First-principles data

Compound & Space group & Theory & Calculated VBM–CBM gap [eV] & observed \\
\hline
CsBF4 & P4/n & HSE06 & 9.92 & - \\
KPd3Pb2 & P6/mmm & r2SCAN & 0.00 & - \\
orthorhombic Li7Ge2O6F3 & Cmc21, no. 36 & r²SCANh & 5.81 & - \\
NaCl-type yttrium monosulfide & - & r2SCAN & 0.00 & band gap 0 eV (a metal, no gap) \\